Computed values

Task: estimate the PET-OMAD-S (machine-learned potential) result for CsIn4Br5 in I4/m, tetragonal (remark: without LO-TO splitting).
Answer: highest-frequency Γ mode without LO–TO splitting 131 1/cm

Task: estimate the HISS result for D022 VAl3 (+1% biaxial strain in the (110) plane, other dimensions held) (remark: without LO-TO splitting).
Answer: highest-frequency Γ mode without LO–TO splitting 410 1/cm

Q: What does PET-OMAD-S (machine-learned potential) give for Pb2HgSnSe4 in P2/m, monoclinic (remark: without LO-TO splitting)?
A: The highest-frequency Γ mode without LO–TO splitting is 141 1/cm.

Task: estimate the DFT (PBEsol) result for Al4N3P in P3m1 (remark: without LO-TO splitting).
Answer: highest-frequency Γ mode without LO–TO splitting 750 1/cm

Task: estimate the DFT (r2SCAN) result for AgSn2Te3 in Immm, orthorhombic (+3% uniaxial strain along [010], other dimensions held) (remark: without LO-TO splitting).
Answer: highest-frequency Γ mode without LO–TO splitting 116 1/cm

Q: What does hybrid DFT (HSE06) give for Ba3Mg2Cu2As4 in P-3m1, trigonal (remark: without LO-TO splitting)?
A: The highest-frequency Γ mode without LO–TO splitting is 290 1/cm.

Task: estimate the PET-OMat-S (machine-learned potential) result for PtZn2Cu in Cmmm, orthorhombic (remark: without LO-TO splitting).
Answer: highest-frequency Γ mode without LO–TO splitting 225 1/cm

Task: estimate the DFT (PBEsol) result for Na2LiRhH6 in P-3m1 (remark: without LO-TO splitting).
Answer: highest-frequency Γ mode without LO–TO splitting 1894 1/cm

Q: What does DFT (r2SCAN) give for Au7Co in Fm-3m, cubic (remark: not the ground state; without LO-TO splitting)?
A: The highest-frequency Γ mode without LO–TO splitting is 157 1/cm.

Task: estimate the DFT (r2SCAN) result for Li2HgGeS2Se2 in C2, monoclinic (remark: without LO-TO splitting).
Answer: highest-frequency Γ mode without LO–TO splitting 386 1/cm

Task: estimate the DFT (PBEsol) result for Lu4O in Pm-3m, cubic (remark: without LO-TO splitting).
Answer: highest-frequency Γ mode without LO–TO splitting 294 1/cm

Q: What does MACE-MPA-0 (machine-learned potential) give for Zr4AuCu in Cmmm, orthorhombic (remark: without LO-TO splitting)?
A: The highest-frequency Γ mode without LO–TO splitting is 200 1/cm.

Q: What does r²SCAN+D3(BJ) give for RbYLuF7 in Amm2, orthorhombic (remark: without LO-TO splitting)?
A: The highest-frequency Γ mode without LO–TO splitting is 523 1/cm.

Task: estimate the DFT (r2SCAN) result for VPd2Pt in P4/mmm (-2.4% biaxial strain in the (100) plane) (remark: without LO-TO splitting).
Answer: highest-frequency Γ mode without LO–TO splitting 230 1/cm

Q: What does DFT (PBEsol) give for CuSbSn in F-43m (remark: without LO-TO splitting)?
A: The highest-frequency Γ mode without LO–TO splitting is 117 1/cm.

Task: estimate the DFT (PBEsol) result for Pt5Pd in Cmmm, orthorhombic (remark: without LO-TO splitting).
Answer: highest-frequency Γ mode without LO–TO splitting 206 1/cm

Task: estimate the DFT (r2SCAN) result for ScTa5 in P-62m (remark: without LO-TO splitting).
Answer: highest-frequency Γ mode without LO–TO splitting 212 1/cm

Q: What does DFT (r2SCAN) give for Nb4W in I4/m, tetragonal (+1.5% biaxial strain in the (001) plane) (remark: without LO-TO splitting)?
A: The highest-frequency Γ mode without LO–TO splitting is 218 1/cm.

Task: estimate the MACE-MPA-0 (machine-learned potential) result for Ti2GeC in R3m, rhombohedral (remark: without LO-TO splitting).
Answer: highest-frequency Γ mode without LO–TO splitting 579 1/cm

Q: What does rigid-ion Morse (force field) give for Ca2TiGeO6 in Fm-3m, cubic (remark: without LO-TO splitting)?
A: The highest-frequency Γ mode without LO–TO splitting is 973 1/cm.

Task: estimate the DFT (r2SCAN) result for In3GaN2As2 in Cm, monoclinic (remark: without LO-TO splitting).
Answer: highest-frequency Γ mode without LO–TO splitting 539 1/cm

Task: estimate the MACE-MPA-0 (machine-learned potential) result for Ge3C5 in P1, triclinic (remark: without LO-TO splitting).
Answer: highest-frequency Γ mode without LO–TO splitting 891 1/cm

Task: estimate the PBEsol+U result for AgZnPO4 in I-4, tetragonal (-0.8% biaxial strain in the (001) plane) (remark: without LO-TO splitting).
Answer: highest-frequency Γ mode without LO–TO splitting 996 1/cm

Task: estimate the DFT (r2SCAN) result for Mn3Ga in Fm-3m, cubic (remark: without LO-TO splitting).
Answer: highest-frequency Γ mode without LO–TO splitting 218 1/cm